Calculated properties

According to HSE06, V_Al in theta-Al2O3 (charge +2, spin 3/2, on the Al site with 4 O at a mean 1.77 Å, about C1 symmetry, nucleus: O with 1 O at 1.32 Å and 2 Al at 1.92 to 2.10 Å, 5.35 Å from the atom with the most spin) (remark: a lower, rearranged state exists; the state is in doubt; the ground state is unsure) has a p-projected spin magnetization within the atom's PAW sphere of 0.252 electrons.
According to HSE06, N_i in β-Si3N4 (charge -2, spin 1/2, about C1 symmetry, nucleus: N with 3 Si at 1.69 to 1.74 Å, 4.23 Å from the atom with the most spin) (remark: this charge is never the stable one) has a p-projected spin magnetization within the atom's PAW sphere of 0.012 electrons.
At the HSE06 level, the F_O–F_i center in α-quartz SiO2 in P3221, no. 154 (charge -1, spin 1/2, about C1 symmetry, nucleus: O with 2 Si at 1.61 to 1.65 Å, 1.65 Å from the atom with the most spin) (remark: this charge is never the stable one) shows a p-projected spin magnetization within the atom's PAW sphere of 0.017 electrons.
At the HSE06 level, Cu_Hf in baddeleyite-type HfO2 (charge 0, spin 1/2, about C1 symmetry, nucleus: O with 1 Cu at 1.86 Å and 2 Hf at 2.13 to 2.17 Å, 2.77 Å from the atom with the most spin) (remark: a lower, rearranged state exists) shows a p-projected spin magnetization within the atom's PAW sphere of 0.022 electrons.